With RPBE on r²SCAN geometries, we obtain for the recoil ejection of HfF from the surface of reconstructed bare monoclinic HfO2(001) with 5.7 nm⁻² of O sites then each taken by 2 F (outward-normal kick to the whole HfF group, 3 Hf-O and 3 Hf-F bonds to the surface, Hf 1.69 Å below the highest atom, 1.06 nm² cell, 0 K) (remark: not checked against measurements) a frozen-fragment dissociation energy for loss of neutral HfF of 18.16 eV.
Calculations on a Pd interstitial defect (Pd_{i}) in tungsten(VI) oxide (WO3) (P2_1/c, No. 14) with r²SCAN with HSE06 band edges (remark: a lower state may be missing; less sure for a partly filled d or f shell; the host's gap is unsure) yield a (2+/+) thermodynamic transition level above the valence band edge of 2.31 eV and a (2+/+) thermodynamic transition level below the conduction band edge of 0.79 eV.